Simulation summary

Within r²SCAN, V2CrRu3 in Cmmm is found to have a resistivity times mean free path along worst axis of 13.0 ×10⁻¹⁶ Ω m² and a spin polarisation of current of 13 %.
Ni5Pt in Amm2 was studied in r²SCAN, where its net moment equals 0.69 μB per atom.
Cs3PbCd2Br9 in P-3m1 was studied in r²SCAN+rVV10, where its hole mass (in the ab plane) equals 0.65 m_e and its hole mass (along c) equals 0.73 m_e.
CaZr4O9 in C2/m was studied in r²SCAN shifted to the HSE06 gap, where its refractive index at long wavelengths equals 2.06, its electronic permittivity equals 4.23, its refractive index at 589 nm equals 2.10, its birefringence at long wavelengths equals 0.076, its birefringence at 589 nm equals 0.083 and its Abbe number equals 38.
C21H19N3O4 in P1 was studied in r²SCAN+rVV10 shifted to the HSE06 gap, where its onset of direct absorption at 1 per μm equals 4.03 eV, its calculated onset above band gap equals 0.02 eV, its onset of direct absorption at 10 per μm equals 4.06 eV, its direct absorption at 589 nm equals 0.00 per μm and its efficiency of an ideal solar cell 0.5 μm thick by direct absorption equals 0.0 %.
YMgIn2 in P4/mmm was studied in r²SCAN, where its resistivity times mean free path along worst axis equals 18.2 ×10⁻¹⁶ Ω m².
Within r²SCAN, RbPO3 in P2_1/c is found to have a nearest neighbours (P–O) of 1.49 Å and a nearest neighbours (Rb–O) of 2.85 Å.
Within r²SCAN, ZrPdAl in P-62m is found to have a bulk modulus of 146 GPa.
Nb3Rh2Pt3 in Pmmm was studied in r²SCAN, where its reflectance (450 nm) equals 61 %, its reflectance (550 nm) equals 63 %, its reflectance (633 nm) equals 65 % and its reflectance (650 nm) equals 65 %.
BaCu2Ga3 in Cmcm was studied in r²SCAN, where its shear modulus equals 48.2 GPa, its Young's modulus equals 119 GPa, its Poisson ratio equals 0.24, its density equals 7.03 g/cm³, its hydrostatic bulk modulus equals 75.0 GPa and its universal anisotropy index equals 0.08.
Zn2Ga6Sn in P4/mmm was studied in r²SCAN, where its permittivity at 633 nm (ε1) equals -52 and its permittivity at 633 nm (ε2) equals 25.
Ba2Zn3Sn in Fmmm was studied in r²SCAN, where its absorption of a small sphere in water (400 to 700 nm) equals 23 μm²/μm³ and its absorption of a small sphere in water (700 to 1350 nm) equals 7.9 μm²/μm³.
AcNpTiO6 in P312 was studied in r²SCAN, where its site moments (Np) equals 1.79 μB and its site moments (O) equals -0.03 μB.
Within r²SCAN, Zr6FeCu in I4/mmm is found to have a bulk modulus of 106 GPa.
Within r²SCAN, Mg5ZrAu6 in Immm is found to have a reflectance (450 nm) of 68 %, a reflectance (550 nm) of 74 %, a reflectance (633 nm) of 75 % and a reflectance (650 nm) of 75 %.
Within r²SCAN+rVV10 shifted to the HSE06 gap, Ba3CeMgS6 in R-3c is found to have a refractive index at 589 nm (across c) of 2.60 and a refractive index at 589 nm (along c) of 2.91.